Relaxed structures from a DFT study of Hg on Zn's site at the perfect basal screw dislocation in ZnO (P63mc)

They can include metastable forms and reference structures, such as a clean host or a free molecule. Learned potentials proposed many of the starting structures, and made any amorphous part.

The defect in the dipole's cell (HgO288Zn287, charge +2), relaxed in r2SCAN:
576
Lattice="16.8602 -15.5683 1.6174 16.7856 15.5684 -1.618 0 0 12.941" pbc="T T T"
O 23.568 7.496 -0.703
Zn 10.484 8.08 -0.648
O 12.349 7.469 -0.465
Zn 21.711 8.113 -0.487
O 21.714 10.091 -0.471
Zn 12.353 10.679 -0.479
O 21.719 4.886 -0.388
Zn 12.359 5.493 -0.394
O 17.966 7.484 -0.385
Zn 16.097 8.099 -0.38
O 16.097 10.075 -0.386
Zn 17.967 10.699 -0.381
O 16.105 4.882 -0.299
Zn 17.972 5.51 -0.293
O 17.96 12.674 -0.303
Zn 16.091 13.29 -0.297
O 12.336 2.277 -0.181
Zn 21.704 2.915 -0.217
O 17.958 2.287 -0.118
Zn 16.093 2.91 -0.119
O 16.14 -0.302 0.136
Zn 18.008 0.321 0.137
O 21.761 -0.309 0.207
Zn 12.383 0.316 0.196
O 3.931 2.286 0.208
Zn 30.116 2.907 0.161
O 18.003 -2.894 0.314
Zn 16.133 -2.275 0.3
Zn 23.613 0.32 0.317
O 26.451 2.209 0.26
O 12.39 -2.9 0.379
Zn 21.748 -2.282 0.412
O 10.538 -0.302 0.412
Zn 7.711 2.861 0.461
O 23.614 -2.887 0.629
Zn 10.53 -2.268 0.577
O 7.712 4.84 0.592
Zn 26.402 5.513 0.573
O 10.531 -5.482 0.664
Zn 23.618 -4.868 0.664
Zn 24.517 8.078 0.931
O 27.349 -5.509 0.95
Zn 6.795 -4.86 0.963
O 6.787 -2.877 1.007
Zn 27.351 -2.284 1.046
O 24.54 5.05 1.005
Zn 9.547 5.469 1.009
O 9.543 7.45 0.97
O 20.773 7.488 1.131
O 13.293 10.066 1.139
Zn 20.772 10.706 1.148
O 29.21 -2.915 1.235
Zn 4.926 -2.273 1.222
O 27.353 -0.324 1.219
O 13.301 4.874 1.224
Zn 20.783 5.513 1.23
O 15.159 7.477 1.237
Zn 13.291 8.09 1.153
Zn 18.906 8.105 1.232
O 18.905 10.082 1.236
Zn 15.159 10.691 1.232
Zn 6.78 0.349 1.29
O 9.485 2.245 1.255
O 18.915 4.886 1.321
Zn 15.166 5.501 1.317
O 15.154 12.666 1.319
Zn 18.899 13.297 1.316
O 4.936 -0.298 1.433
Zn 29.198 0.309 1.418
O 20.777 2.289 1.431
Hg 24.507 2.805 1.376
Zn 13.286 2.906 1.437
O 32.957 -0.306 1.484
Zn 1.178 0.321 1.494
O 15.15 2.286 1.496
Zn 18.906 2.913 1.491
O 15.196 -13.286 1.735
Zn 18.933 -12.654 1.749
O 13.334 -0.305 1.817
O 18.954 -0.299 1.757
Zn 15.196 0.318 1.751
Zn 20.824 0.333 1.821
O 29.185 2.268 1.787
Zn 4.876 2.913 1.829
O 18.945 -10.68 1.915
Zn 15.205 -10.065 1.913
O 15.197 -2.897 1.92
Zn 18.942 -2.271 1.929
Zn 27.337 2.893 1.937
O 13.341 -10.693 1.997
Zn 20.811 -10.061 2.004
O 15.199 -8.09 1.995
Zn 18.941 -7.471 2.006
O 18.943 -5.495 2.004
Zn 15.2 -4.872 2.002
O 20.803 -2.912 2.024
Zn 13.328 -2.275 1.994
O 24.581 -0.27 2.038
Zn 9.548 0.331 2.019
O 20.81 -8.085 2.107
Zn 13.33 -7.469 2.077
O 13.334 -5.494 2.094
Zn 20.811 -4.887 2.092
O 6.707 2.251 2.052
O 9.573 -2.889 2.198
Zn 24.558 -2.252 2.241
O 27.33 4.851 2.197
Zn 6.76 5.471 2.212
O 9.6 -8.075 2.25
Zn 24.55 -7.485 2.303
O 24.554 -5.504 2.284
Zn 9.584 -4.87 2.283
O 7.733 -5.498 2.578
Zn 26.407 -4.876 2.568
Zn 7.742 -2.251 2.631
O 10.504 4.855 2.627
O 23.565 7.498 2.564
Zn 10.484 8.081 2.586
O 26.389 -2.898 2.659
Zn 23.572 5.524 2.663
O 3.981 -2.886 2.838
Zn 26.359 0.327 2.837
Zn 12.359 5.493 2.84
O 12.349 7.469 2.77
O 17.966 7.484 2.848
Zn 21.706 8.115 2.752
O 16.098 10.075 2.849
O 21.713 10.092 2.765
Zn 12.351 10.684 2.756
Zn 30.146 -2.283 2.856
O 7.792 -0.277 2.865
Zn 10.482 2.892 2.873
O 16.105 4.882 2.934
O 21.712 4.894 2.86
Zn 17.972 5.509 2.935
Zn 16.098 8.099 2.855
Zn 17.967 10.699 2.854
O 17.961 12.675 2.932
Zn 16.091 13.291 2.938
O 30.151 -0.314 3.032
O 2.123 -0.299 3.108
Zn 3.988 0.332 3.059
Zn 32.013 0.314 3.103
O 23.384 2.162 3.134
O 12.337 2.277 3.052
O 17.96 2.289 3.11
Zn 16.094 2.91 3.112
Zn 21.603 2.937 3.106
O 17.997 -13.281 3.365
Zn 16.131 -12.659 3.354
O 16.139 -0.302 3.37
Zn 12.384 0.316 3.43
Zn 18.008 0.322 3.371
O 3.932 2.285 3.443
Zn 30.121 2.91 3.403
O 16.141 -10.688 3.531
Zn 18.006 -10.063 3.533
O 18.003 -2.897 3.547
Zn 16.133 -2.275 3.535
O 21.716 -0.343 3.457
O 21.752 -10.681 3.621
Zn 12.401 -10.068 3.615
O 18.004 -8.088 3.624
Zn 16.135 -7.468 3.612
O 16.138 -5.492 3.621
Zn 18.006 -4.872 3.62
O 12.39 -2.902 3.614
O 10.539 -0.302 3.646
O 26.291 2.252 3.565
O 12.391 -8.094 3.694
Zn 21.755 -7.476 3.725
O 21.756 -5.495 3.715
Zn 12.392 -4.876 3.709
Zn 21.729 -2.308 3.651
Zn 23.57 0.258 3.666
Zn 7.712 2.862 3.696
Zn 10.531 -2.267 3.809
O 7.713 4.841 3.826
Zn 26.367 5.473 3.815
O 23.612 -8.115 3.921
Zn 10.527 -7.467 3.879
O 10.53 -5.489 3.906
Zn 23.617 -4.866 3.9
O 23.607 -2.883 3.868
O 27.349 -5.507 4.182
Zn 6.795 -4.862 4.194
O 6.788 -2.878 4.242
Zn 9.547 5.471 4.243
O 9.543 7.452 4.204
Zn 24.52 8.107 4.176
Zn 27.346 -2.27 4.279
O 24.536 4.834 4.263
O 27.35 -0.304 4.442
O 20.767 7.493 4.371
Zn 13.29 8.091 4.387
O 13.292 10.068 4.372
Zn 20.773 10.703 4.386
O 29.204 -2.91 4.47
Zn 4.926 -2.274 4.458
Zn 6.78 0.35 4.525
O 9.486 2.244 4.489
Zn 24.545 2.865 4.544
O 13.301 4.874 4.458
Zn 20.767 5.523 4.481
O 15.158 7.478 4.472
Zn 18.9 8.107 4.469
O 18.904 10.083 4.471
Zn 15.159 10.692 4.466
Zn 29.2 0.313 4.649
O 18.902 4.892 4.559
Zn 15.166 5.502 4.55
O 15.153 12.667 4.552
Zn 18.901 13.295 4.551
O 4.936 -0.299 4.669
O 32.958 -0.305 4.718
Zn 1.179 0.321 4.728
O 15.15 2.286 4.729
O 20.699 2.273 4.718
Zn 13.285 2.906 4.671
Zn 18.855 2.922 4.75
O 15.196 -13.287 4.973
Zn 18.934 -12.654 4.984
O 18.929 -0.31 5.001
Zn 15.196 0.317 4.986
O 29.163 2.274 5.014
Zn 15.204 -10.064 5.148
O 13.333 -0.306 5.051
Zn 20.793 0.322 5.066
Zn 4.877 2.913 5.063
O 13.34 -10.693 5.233
O 18.946 -10.681 5.151
Zn 20.811 -10.061 5.238
O 15.2 -8.089 5.23
Zn 18.94 -7.47 5.241
O 18.941 -5.494 5.241
Zn 15.199 -4.873 5.237
O 15.196 -2.898 5.154
Zn 13.327 -2.276 5.229
Zn 18.934 -2.28 5.169
Zn 27.315 2.903 5.175
O 20.809 -8.086 5.342
Zn 13.331 -7.471 5.31
O 13.334 -5.496 5.328
Zn 20.81 -4.886 5.335
O 20.798 -2.91 5.279
O 24.606 -0.305 5.295
Zn 9.548 0.33 5.253
O 6.708 2.252 5.287
O 9.574 -2.882 5.433
O 27.329 4.861 5.435
Zn 6.761 5.47 5.447
O 9.58 -8.113 5.488
Zn 24.55 -7.484 5.538
O 24.554 -5.502 5.519
Zn 9.587 -4.859 5.52
Zn 24.561 -2.275 5.491
O 7.735 -5.483 5.817
Zn 26.411 -4.879 5.803
O 23.574 7.463 5.785
Zn 10.484 8.08 5.821
O 26.4 -2.904 5.893
Zn 7.741 -2.249 5.865
O 10.504 4.854 5.861
Zn 23.579 5.485 5.877
O 12.349 7.469 6.004
Zn 21.718 8.104 5.988
O 21.717 10.083 6
Zn 12.352 10.684 5.991
O 3.982 -2.888 6.074
Zn 30.145 -2.281 6.089
O 7.791 -0.275 6.101
Zn 26.369 0.335 6.073
O 23.513 2.235 6.138
Zn 10.481 2.892 6.107
O 21.714 4.885 6.089
Zn 12.359 5.493 6.075
O 17.963 7.486 6.086
Zn 16.095 8.101 6.091
O 16.097 10.076 6.083
Zn 17.966 10.699 6.09
O 16.099 4.884 6.171
Zn 17.965 5.513 6.178
O 17.962 12.675 6.167
Zn 16.093 13.291 6.171
O 2.125 -0.3 6.342
O 30.153 -0.31 6.261
Zn 3.989 0.333 6.293
Zn 32.015 0.316 6.336
O 12.336 2.277 6.286
Zn 21.687 2.912 6.302
O 17.934 2.285 6.367
Zn 16.075 2.913 6.355
O 17.999 -13.281 6.601
Zn 16.134 -12.658 6.589
O 16.129 -0.305 6.61
Zn 17.996 0.32 6.616
Zn 30.114 2.911 6.628
O 21.752 -0.312 6.687
Zn 12.384 0.317 6.665
O 3.933 2.285 6.677
O 16.142 -10.687 6.765
Zn 12.398 -10.065 6.849
Zn 18.007 -10.061 6.768
Zn 16.135 -7.467 6.847
O 12.388 -2.904 6.849
O 17.998 -2.898 6.789
Zn 16.128 -2.277 6.772
O 26.306 2.258 6.79
O 21.752 -10.682 6.855
O 12.389 -8.091 6.927
O 18.005 -8.086 6.86
O 16.137 -5.492 6.856
Zn 12.39 -4.879 6.943
Zn 18.005 -4.873 6.858
Zn 21.745 -2.282 6.888
O 10.539 -0.3 6.881
Zn 23.595 0.344 6.872
Zn 7.711 2.862 6.931
Zn 21.755 -7.479 6.961
O 21.756 -5.5 6.953
Zn 10.531 -2.264 7.046
Zn 10.523 -7.476 7.105
O 10.528 -5.497 7.137
Zn 23.616 -4.872 7.139
O 23.607 -2.894 7.111
O 7.712 4.841 7.061
Zn 26.375 5.485 7.055
O 23.612 -8.116 7.155
O 27.35 -5.509 7.418
Zn 6.792 -4.851 7.433
O 9.544 7.448 7.439
Zn 24.517 8.098 7.401
O 6.787 -2.872 7.478
Zn 27.35 -2.27 7.514
O 24.544 4.854 7.492
Zn 9.548 5.468 7.479
O 20.771 7.486 7.603
Zn 13.289 8.091 7.622
O 13.294 10.067 7.606
Zn 20.774 10.7 7.619
O 29.208 -2.91 7.705
Zn 4.924 -2.27 7.694
O 27.361 -0.304 7.672
O 9.486 2.246 7.725
Zn 24.548 2.88 7.675
O 13.298 4.875 7.694
Zn 20.773 5.512 7.707
O 15.157 7.479 7.708
Zn 18.905 8.105 7.703
O 18.905 10.082 7.706
Zn 15.16 10.692 7.702
Zn 6.78 0.35 7.76
O 18.905 4.889 7.792
Zn 15.162 5.504 7.788
O 15.157 12.667 7.787
Zn 18.9 13.295 7.787
O 4.935 -0.296 7.905
O 32.961 -0.305 7.949
Zn 29.207 0.315 7.884
O 20.739 2.28 7.918
Zn 13.277 2.907 7.909
Zn 1.182 0.321 7.962
O 15.139 2.285 7.971
Zn 18.887 2.916 7.973
O 15.192 -13.285 8.204
Zn 18.936 -12.653 8.218
O 18.945 -0.305 8.233
Zn 15.191 0.317 8.225
O 29.17 2.276 8.245
O 13.329 -0.307 8.288
Zn 20.81 0.333 8.298
Zn 4.876 2.913 8.299
O 18.947 -10.681 8.385
Zn 15.204 -10.063 8.381
O 15.194 -2.898 8.392
Zn 18.939 -2.276 8.403
Zn 27.32 2.907 8.399
O 13.34 -10.691 8.465
Zn 20.812 -10.062 8.474
O 15.199 -8.088 8.465
Zn 13.331 -7.469 8.543
Zn 18.943 -7.467 8.477
O 18.945 -5.491 8.476
Zn 15.198 -4.873 8.472
O 20.805 -2.899 8.51
Zn 13.325 -2.277 8.464
O 24.612 -0.287 8.51
Zn 9.548 0.333 8.489
O 6.708 2.252 8.523
O 20.809 -8.088 8.578
O 13.333 -5.494 8.563
Zn 20.813 -4.876 8.568
O 9.583 -8.104 8.723
O 9.573 -2.886 8.667
Zn 24.562 -2.254 8.721
O 27.335 4.865 8.67
Zn 6.76 5.47 8.683
Zn 24.552 -7.49 8.773
O 24.558 -5.509 8.754
Zn 9.586 -4.864 8.751
O 7.733 -5.49 9.047
Zn 26.41 -4.877 9.036
O 23.574 7.469 9.016
O 26.398 -2.901 9.125
Zn 7.743 -2.246 9.101
O 10.504 4.854 9.098
Zn 23.581 5.49 9.1
Zn 10.485 8.079 9.056
O 12.35 7.469 9.24
Zn 21.716 8.102 9.221
O 21.717 10.082 9.235
Zn 12.354 10.681 9.225
O 3.981 -2.89 9.308
Zn 30.15 -2.282 9.324
O 7.792 -0.274 9.336
Zn 26.376 0.335 9.301
O 23.529 2.249 9.278
Zn 10.479 2.892 9.346
O 21.717 4.89 9.324
Zn 12.359 5.493 9.313
O 17.964 7.486 9.319
Zn 16.096 8.1 9.326
O 16.097 10.076 9.319
Zn 17.966 10.699 9.325
O 16.1 4.883 9.405
Zn 17.966 5.511 9.408
O 17.961 12.675 9.403
Zn 16.091 13.291 9.409
O 30.164 -0.312 9.492
Zn 3.987 0.335 9.53
O 12.334 2.278 9.526
Zn 21.703 2.915 9.52
O 2.123 -0.3 9.579
Zn 32.024 0.317 9.57
O 17.943 2.286 9.587
Zn 16.083 2.912 9.585
O 18.001 -13.281 9.833
Zn 16.137 -12.656 9.818
O 16.135 -0.304 9.843
Zn 18.003 0.322 9.846
O 21.768 -0.302 9.919
Zn 12.382 0.317 9.902
O 3.931 2.286 9.913
Zn 30.13 2.917 9.851
O 16.144 -10.685 9.997
Zn 18.009 -10.059 10.002
O 18.001 -2.896 10.022
Zn 16.131 -2.276 10.006
O 26.324 2.256 10.013
O 21.752 -10.682 10.092
Zn 12.402 -10.061 10.083
O 18.006 -8.085 10.095
Zn 16.137 -7.466 10.081
O 16.139 -5.49 10.091
Zn 18.007 -4.871 10.093
O 12.388 -2.902 10.085
Zn 21.752 -2.273 10.12
O 10.538 -0.3 10.116
Zn 23.608 0.37 10.091
O 12.391 -8.088 10.162
Zn 21.754 -7.479 10.195
O 21.756 -5.5 10.185
Zn 12.392 -4.876 10.179
Zn 7.71 2.862 10.167
Zn 10.527 -7.468 10.338
O 23.61 -2.898 10.336
Zn 10.53 -2.265 10.28
O 7.712 4.841 10.297
Zn 26.378 5.497 10.286
O 23.612 -8.116 10.392
O 10.529 -5.49 10.37
Zn 23.617 -4.875 10.369
Zn 24.52 8.111 10.628
O 27.352 -5.51 10.65
Zn 6.792 -4.852 10.664
O 6.787 -2.872 10.711
Zn 27.358 -2.277 10.743
O 24.546 4.861 10.715
Zn 9.547 5.47 10.715
O 9.544 7.451 10.675
Zn 24.564 2.888 10.84
O 20.768 7.487 10.837
O 13.293 10.065 10.843
O 29.215 -2.914 10.938
Zn 4.924 -2.271 10.928
O 27.384 -0.314 10.89
O 13.301 4.874 10.93
Zn 20.771 5.513 10.938
O 15.159 7.477 10.943
Zn 13.291 8.089 10.859
Zn 18.903 8.105 10.938
O 18.905 10.082 10.941
Zn 15.159 10.692 10.938
Zn 20.774 10.702 10.851
Zn 6.779 0.35 10.996
O 9.484 2.245 10.962
O 18.904 4.893 11.026
Zn 15.166 5.502 11.025
O 15.154 12.667 11.024
Zn 18.9 13.295 11.023
O 4.935 -0.297 11.14
Zn 29.224 0.319 11.113
O 20.73 2.284 11.124
Zn 13.284 2.906 11.144
O 32.958 -0.305 11.19
Zn 1.179 0.321 11.2
O 15.148 2.286 11.206
Zn 18.882 2.921 11.198
O 15.205 -13.284 11.435
Zn 18.933 -12.654 11.454
O 13.333 -0.305 11.523
O 18.95 -0.304 11.464
Zn 15.195 0.318 11.458
Zn 20.813 0.34 11.522
O 29.201 2.278 11.468
Zn 4.875 2.913 11.535
O 18.945 -10.681 11.621
Zn 15.211 -10.06 11.616
O 15.196 -2.897 11.626
Zn 18.942 -2.275 11.636
Zn 27.354 2.92 11.6
O 13.348 -10.686 11.696
Zn 20.81 -10.062 11.709
O 15.202 -8.086 11.7
Zn 18.942 -7.466 11.713
O 18.946 -5.49 11.712
Zn 15.2 -4.872 11.707
O 20.808 -2.899 11.737
Zn 13.326 -2.276 11.699
O 24.648 -0.316 11.716
Zn 9.548 0.33 11.725
O 20.809 -8.087 11.813
Zn 13.334 -7.467 11.778
O 13.335 -5.492 11.798
Zn 20.814 -4.876 11.8
O 6.707 2.252 11.758
O 9.573 -2.881 11.902
Zn 24.575 -2.279 11.942
O 27.344 4.876 11.896
Zn 6.76 5.47 11.918
O 9.585 -8.094 11.956
Zn 24.551 -7.487 12.009
O 24.557 -5.505 11.989
Zn 9.588 -4.858 11.985
O 7.735 -5.479 12.279
Zn 26.414 -4.884 12.271
Zn 7.741 -2.25 12.337
O 10.504 4.854 12.333
Zn 23.573 5.515 12.307
O 26.41 -2.909 12.358
O 23.48 2.17 12.351
O 3.981 -2.888 12.542
Zn 26.412 0.316 12.517
Zn 30.146 -2.282 12.562
O 7.79 -0.276 12.572
Zn 10.481 2.892 12.58
O 30.151 -0.312 12.737
O 2.122 -0.3 12.815
Zn 3.987 0.334 12.765
Zn 32.014 0.315 12.81
O 17.998 -13.281 13.071
Zn 16.132 -12.658 13.059
O 16.142 -10.687 13.236
Zn 18.007 -10.061 13.238
O 21.751 -10.681 13.327
Zn 12.414 -10.058 13.316
O 18.004 -8.087 13.329
Zn 16.135 -7.466 13.319
O 16.139 -5.49 13.327
Zn 18.006 -4.869 13.327
O 12.396 -8.085 13.396
Zn 21.755 -7.478 13.429
O 21.759 -5.498 13.417
Zn 12.395 -4.874 13.415
O 23.612 -8.116 13.627
Zn 10.532 -7.46 13.571
